Simulation summary

Formula, Space group, Method, Remark, Direct absorption onset at α = 1 μm⁻¹ [eV], Calculated energy difference ΔE (absorption onset minus band gap) [eV], Direct absorption onset at α = 10 μm⁻¹ [eV], Optical absorption coefficient for vertical transitions at a wavelength of 589 nm [per μm], Photovoltaic efficiency limit of a 0.5 μm film from direct optical transitions [%]
Sr(AsF3)(AsF6)2, P212121, r²SCAN shifted to the HSE06 gap, -, 7.38, 0.05, 7.46, 0.00, 0.0
LiVF4, P2/c, r²SCAN+U shifted to the HSE06 gap, -, 3.66, 0.07, 7.14, 0.00, 0.6
C10H8Er2N4O14S, "C2/c, #15", r²SCAN+rVV10 shifted to the HSE06 gap, 4f levels left out, 4.65, 0.01, 4.72, 0.00, 0.0
Na2Ni(SeO4)2, P-1, r²SCAN+U shifted to the HSE06 gap, -, 5.42, 0.61, 5.93, 0.00, 0.0
Ca2SnO4, "Imma, #74", r²SCAN shifted to the HSE06 gap, -, 4.24, 0.50, 5.45, 0.00, 0.0
RbIF4, "C2/c, #15", r²SCAN shifted to the HSE06 gap, -, 4.85, 0.21, 6.55, 0.00, 0.0
KCN, "Cc, #9", r²SCAN shifted to the HSE06 gap, -, 7.07, 0.27, 7.74, 0.00, 0.0
NaLi2AlH6, R3, r²SCAN shifted to the HSE06 gap, -, 5.49, 0.76, 5.69, 0.00, 0.0
Rb3Y3HfS8, R-3m, r²SCAN+rVV10 shifted to the HSE06 gap, -, 3.43, 0.53, 3.82, 0.00, 1.8
K3NbS4, "Pnma, #62", r²SCAN+rVV10 shifted to the HSE06 gap, -, 3.52, 0.21, 3.62, 0.00, 1.2
K7SrY2B15O30, "R32, #155", r²SCAN shifted to the HSE06 gap, -, 6.90, 0.68, 8.01, 0.00, 0.0
SrCa(O2)2, "C2, #5", r²SCAN shifted to the HSE06 gap, -, 5.65, 0.56, 5.84, 0.00, 0.0
RbHgAsCl6, "P312, #149", r²SCAN+rVV10 shifted to the HSE06 gap, -, 4.10, 0.32, 4.63, 0.00, 0.0
TlIF4, "C2/c, #15", r²SCAN shifted to the HSE06 gap, -, 4.41, 0.14, 5.29, 0.00, 0.0
K6Br3Cl2F, C2/m, r²SCAN+rVV10 shifted to the HSE06 gap, -, 5.72, 0.04, 7.09, 0.00, 0.0
SiO2, "C2/c, #15", r²SCAN shifted to the HSE06 gap, -, 9.10, 1.66, 9.53, 0.00, 0.0
C5H3Ag2N3O5, "P2_1/c, #14", r²SCAN+rVV10 shifted to the HSE06 gap, -, 3.07, 0.04, 4.17, 0.00, 3.1
CuMnF6, "R-3, #148", r²SCAN+U shifted to the HSE06 gap, -, 3.30, 0.22, 3.32, 0.00, 1.7
KNa2SbBr6, "R3, #146", r²SCAN+rVV10 shifted to the HSE06 gap, -, 4.02, 0.03, 4.02, 0.00, 0.0
Cs4CaBr6, "R-3c, #167", r²SCAN+rVV10 shifted to the HSE06 gap, -, 5.58, 0.03, 6.32, 0.00, 0.0
LiBaYBr6, "P-31c, #163", r²SCAN+rVV10 shifted to the HSE06 gap, -, 5.68, 0.08, 5.79, 0.00, 0.0
Ag(AsF6)2, "P-1, #2", r²SCAN+rVV10 shifted to the HSE06 gap, -, 3.76, 0.77, 3.93, 0.00, 1.2
Tl3BiF6, "C2/m, #12", r²SCAN shifted to the HSE06 gap, -, 4.50, 0.67, 4.86, 0.00, 0.0
Cs4KLiGa2F12, "R-3m, #166", r²SCAN shifted to the HSE06 gap, -, 9.00, 0.31, 9.54, 0.00, 0.0